Computed values

RuCo₂PtSi₈ [Pmmm] by PBEsol => theoretical band gap 0.00 eV
ScB₃O₆ [C2] by HSE06 => theoretical band gap 6.18 eV
FeN [P6₃/mmc] by LDA => theoretical band gap 0.00 eV
Sr₄As₂O [I4/mmm], using the Ba₄As₂O cell parameters by PBEsol => theoretical band gap 0.69 eV